BaPdSi3 [I4mm], Sn substituting for Si (5-fold site), 1 in 15; r2SCAN; cell length a 4.458 Å; cell parameter along the c axis 10.28 Å; mean dopant-site bond length (CN = 5) 2.831 Å; lattice volume change on a per-atom basis 2.425 %